Ni2AgSb (Fm-3m, No. 225) (on the lattice of Ni2CuSb) was studied in r2SCAN (remark: without LO-TO splitting), where its highest-frequency Γ mode without LO–TO splitting equals 244 1/cm.